Simulation summary

Compound	Space group	Case	Theory	Remark	Magnetization M [Bohr magnetons per atom]	experiment
TaCrIr6	P4/mmm, No. 123	-	MS2	-	0.19	-
Ba2PtNiO6	R-3m	on the lattice of Sr2PtNiO6	r2SCAN meta-GGA	doubtful: the run may have ended in a false, metastable or unconverged electronic or spin state	0.12	-
ZnMnF6	P312, No. 149	-	DFT (PBEsol)	-	0.38	ZnMnF6 (LiSbF6 type, R-3): saturation moment per atom 0.359 μB (4.2 K, magnetization vs 1/H)
MnIr2Al3	P4/mmm, No. 123	-2.4% (110) biaxial strain	optB86b-vdW	-	0.24	-
Co2Pt2Ni7	C2/m	-	v2-sregTM	-	0.81	-
Mn4Fe3Al	Immm, No. 71	-	MVS	-	2.23	-
Mn2PtAl3	Pmmm	spins 90° spiral	r2SCAN meta-GGA	doubtful: it relaxed to a cell whose proportions differ from the given one's by over 8%	0.00	-
Mn2Ni4PtPd	Pmmm, No. 47	(001) biaxial strain, ε∥ = +2.25%, ε⊥ = 0	HISS	-	1.64	-
MnIn2AlO6	R3, No. 146	-	DFT (PBEsol)	-	0.40	-
CrNiF6	R-3, No. 148	(0001) biaxial strain, ε∥ = -3%, ε⊥ = 0	r²SCAN0	-	0.00	-
full-Heusler Co2MnGa	-	-	r²SCAN-L	-	1.04	saturation moment per atom 1.01 μB (cubic Heusler)
YMnFeGe2	I-4m2, No. 119	-	r2SCAN meta-GGA	-	1.19	-
V3Se4Te2	P3m1, No. 156	magnetic moments reversed on every other (11-20) plane	r²SCAN+D3(BJ)	-	0.00	-
SrCoNi4	P-6m2, No. 187	in the SrPtNi4 lattice	r2SCAN meta-GGA	-	0.67	-
CrNi2S4	P-1, No. 2	-	DFT (PBEsol)	not the ground state	0.00	-
Cr2ZnGa	I4/mmm	-	DFT (PBEsol)	doubtful	0.00	-
CuSiO3	Pmma, No. 51	-2.4% (001) biaxial strain	DFT-LDA	not the ground state	0.20	-
UPt2In	I4/mmm, No. 139	+1% (001) biaxial strain	HSE06 hybrid DFT	-	0.00	-
ScNi2TaO6	R3, No. 146	-	TASK	-	0.00	-
CuFeCoSnGe	Pmma, No. 51	up-up-down-down magnetic structure	DFT (PBEsol)	-	0.00	-
Co6PdNi	Pmm2, No. 25	-	LDA (VWN)	-	1.35	-
TiNiCo6	I4/mmm, No. 139	-	r2SCAN meta-GGA	doubtful	1.15	-
VW3O8	Immm, No. 71	-3.6% [001] uniaxial strain	r2SCAN meta-GGA	-	0.06	-
MnNi2Mg3	P4/mmm, No. 123	-	DFT (PBEsol)	not the ground state	0.00	-